[ωB97X-D3(BJ)] the gas-phase protolysis SnCl2 + H2O2 → Sn(OOH)Cl + HCl: entropy of reaction at 298 K and 1 bar = -17.7 J/(mol K), ΣZPE(products) − ΣZPE(reactants) = -9.7 kJ mol⁻¹